Calculated properties

We ran DFT (PBE) on α-cobalt and found that its mean density of states in a window of roughly ±0.2 eV centred on EF is 0.894 states/eV per atom, its spin polarization ratio near the Fermi energy is -66.06 % and its largest local magnetic moment (spin contribution) is 1.700 μ_B. Experiment gives it an ordered moment of 1.72 μB (for Co, 0 K, neutron diffraction).
We ran DFT-LDA on a two-dimensional structure of Al2 As1 Sb1 [P4mm] (2-layer) and found that its mean density of states in a window of roughly ±0.2 eV centred on EF is 0.090 states/eV per atom.
When the (100) surface plane of B31 nickel monosilicide (7.7 Å thick) is calculated with DFT (PBEsol), the mean density of states in a window of roughly ±0.2 eV centred on EF is 0.578 states/eV per atom.
When the (010) surface plane of titanium monosilicide [Cmmm] (12.3 Å thick) is calculated with WC, the mean density of states in a window of roughly ±0.2 eV centred on EF is 0.682 states/eV per atom.